DFT results

We ran RPBE//rev-vdW-DF2 on the dissociation of SiH2N(C(CH3)(NCH3))(CH3)* into Me-amd* and SiH2* on Ru/Si-terminated RuSi(110) (CsCl structure) (Me-amd: N,N'-dimethylacetamidinate) and found that its activation barrier from the adsorbed reactant is 0.85 eV.
We ran optB88-vdW//rev-vdW-DF2 on the reaction MoO2(acac)* → MoO(acac)* + O* on Mo(110) (acac: acetylacetonate) (remark: the same calculation in rev-vdW-DF2 missed its lab check; the barrier may be too low, as DFT didn't follow the whole path) and found that its activation barrier from the adsorbed reactant is 0.12 eV.
When dissociation of adsorbed cyclo[C(CH2CH3)CH2CH2CH2CH] into cyclo[C(CH2CH3)CH2CH2CHCH]* and H* on Ir(111) is calculated with RPBE//rev-vdW-DF2 (remark: the reactant is unbound in this method, so this means little), the activation barrier from the adsorbed reactant is 0.52 eV.
We ran optB88-vdW//rev-vdW-DF2 on CH2CH* → CH2* + CH* on Al/Ni-terminated NiAl(110) (remark: the same calculation in rev-vdW-DF2 missed its lab check) and found that its activation barrier from the adsorbed reactant is 1.18 eV.
When the reaction W(CH3)2* → W(CH2)(CH3)* + H* on Si-terminated tetragonal WSi2(112) is calculated with optB88-vdW//rev-vdW-DF2 (remark: the same calculation in rev-vdW-DF2 missed its lab check; the barrier may be too low, as DFT didn't follow the whole path), the activation barrier from the adsorbed reactant is 0.65 eV.
We ran optB88-vdW//rev-vdW-DF2 on the surface reaction CH2NC(a) → CH2(a) + CN(a) on NiSi(010) terminated by both Ni and Si atoms (cell with b < a < c) (remark: the same calculation in rev-vdW-DF2 missed its lab check) and found that its activation barrier from the adsorbed reactant is 1.06 eV.
When the reaction star-C4* → CCC* + C* on Si-terminated MnP-type RhSi(011) (axes b < a < c) (star-C4: three bare carbon atoms around a fourth) is calculated with rev-vdW-DF2 (remark: this method missed its lab check), the activation barrier from the adsorbed reactant is 1.00 eV.
We ran optB88-vdW//rev-vdW-DF2 on the reaction Ti(N(CH3)2)* → Ti(CH3NCH2)* + H* on Al-terminated γ-TiAl(110) (remark: the same calculation in rev-vdW-DF2 missed its lab check; the barrier may be too low, as DFT didn't follow the whole path) and found that its activation barrier from the adsorbed reactant is 0.58 eV.
When Al(C2H5)Cl2* → Al(C2H5)Cl* + Cl* on Al/Sc-terminated Al3Sc(111) is calculated with r2SCAN+rVV10//rev-vdW-DF2 (remark: the same calculation in rev-vdW-DF2 missed its lab check), the activation barrier from the adsorbed reactant is 0.10 eV and the energy of the transition state relative to the gas-phase reactant is -1.77 eV.
We ran RPBE//rev-vdW-DF2 on CH3CH(CH3)CH3* → CH3C(CH3)CH3* + H* on Hf/N-terminated HfN(100) (remark: the program warned about an electronic state; the reactant is unbound in this method, so this means little) and found that its activation barrier from the adsorbed reactant is 1.71 eV.
We ran optB88-vdW//rev-vdW-DF2 on the reaction Ta(CH3O)* → Ta* + CH3O* on N-terminated ε-TaN(10-11) (remark: the same calculation in rev-vdW-DF2 missed its lab check) and found that its activation barrier from the adsorbed reactant is 1.20 eV.
We ran r2SCAN+rVV10//rev-vdW-DF2 on SiF2* → SiF* + F* on the Si-terminated (10-11) surface of hexagonal MoSi2 (remark: the same calculation in rev-vdW-DF2 missed its lab check) and found that its activation barrier from the adsorbed reactant is 0.34 eV and its energy of the transition state relative to the gas-phase reactant is -2.23 eV.
When the reaction C2H4* → CH2CH* + H* on Co/Si-terminated CoSi2(110) is calculated with optB88-vdW//rev-vdW-DF2 (remark: the same calculation in rev-vdW-DF2 missed its lab check), the activation barrier from the adsorbed reactant is 1.31 eV and the energy of the transition state relative to the gas-phase reactant is -0.18 eV.
When the dissociation of adsorbed Al(N(CH3)2)2I into adsorbed Al(N(CH3)2)I and N(CH3)2 on Al-terminated Al3Ta(110) is calculated with r2SCAN+rVV10//rev-vdW-DF2 (remark: the same calculation in rev-vdW-DF2 missed its lab check), the activation barrier from the adsorbed reactant is 1.04 eV and the energy of the transition state relative to the gas-phase reactant is -2.37 eV.
When the reaction CoHCl* → CoCl* + H* on Co(0001) is calculated with r2SCAN+rVV10//rev-vdW-DF2 (remark: the same calculation in rev-vdW-DF2 missed its lab check), the activation barrier from the adsorbed reactant is 0.06 eV.
When the reaction Ru(EtCp)(dmpd)* → Ru(dmpd)* + (EtCp)* on Ru(0001) precovered with 7.5 O per nm² (1.59 nm² cell, dmpd: 2,4-dimethylpentadienyl) is calculated with r2SCAN+rVV10//rev-vdW-DF2 (remark: the same calculation in rev-vdW-DF2 missed its lab check on clean surfaces' barriers; DFT didn't follow the whole path), the activation barrier from the adsorbed reactant is 1.57 eV.
When the surface reaction SiF3N(CH3)2* → SiF2N(CH3)2* + F* on the Si-terminated IrSi(011) surface (axes b < a < c) is calculated with r2SCAN+rVV10//rev-vdW-DF2 (remark: the same calculation in rev-vdW-DF2 missed its lab check; the saddle is mainly another motion than the bond's breaking), the activation barrier from the adsorbed reactant is 0.16 eV and the energy of the transition state relative to the gas-phase reactant is -1.11 eV.
We ran optB88-vdW//rev-vdW-DF2 on the reaction cyclo[CH2CH2CH2CH2CH]* → cyclo[CH2CH2CH2CHCH]* + H* on Si-terminated ZrSi2(021) (axes c < a < b) (remark: the same calculation in rev-vdW-DF2 missed its lab check) and found that its activation barrier from the adsorbed reactant is 1.46 eV.
We ran r2SCAN+rVV10//rev-vdW-DF2 on Ti(NH3)Cl* → Ti(HCl)(NH2)* on N/Ti-terminated TiN(100) (remark: the same calculation in rev-vdW-DF2 missed its lab check) and found that its activation barrier from the adsorbed reactant is 1.89 eV.
We ran r2SCAN+rVV10//rev-vdW-DF2 on the reaction Ni(CH2CHCH2)(Cp)* → Ni(Cp)* + CH2CHCH2* on Ni-terminated δ-Ni2Si(100) (axes b < a < c) (remark: the same calculation in rev-vdW-DF2 missed its lab check; the saddle is mainly another motion than the bond's breaking) and found that its activation barrier from the adsorbed reactant is 0.22 eV and its energy of the transition state relative to the gas-phase reactant is -3.35 eV.
When AlH2(N(CH3)3)(a) → AlH(N(CH3)3)(a) + H(a) on RhAl (110) with Al/Rh termination is calculated with r2SCAN+rVV10//rev-vdW-DF2 (remark: the same calculation in rev-vdW-DF2 missed its lab check), the activation barrier from the adsorbed reactant is 0.08 eV.
When the reaction Rh(acac)* → Rh(CH3C(O)CHC(CH2)O)* + H* on Rh(111) (acac: acetylacetonate) is calculated with r2SCAN+rVV10//rev-vdW-DF2 (remark: the same calculation in rev-vdW-DF2 missed its lab check; the slab's lower magnetic state isn't used), the activation barrier from the adsorbed reactant is 0.29 eV.
We ran rev-vdW-DF2 on the reaction CNH2* → NH2* + C* on W(110) (remark: this method missed its lab check) and found that its activation barrier from the adsorbed reactant is 0.94 eV.
When CH3NHCHCH2* → CH3NHCCH2* + H* on Co/Si-terminated CoSi(100) is calculated with rev-vdW-DF2 (remark: this method missed its lab check), the activation barrier from the adsorbed reactant is 0.87 eV and the energy of the transition state relative to the gas-phase reactant is -0.94 eV.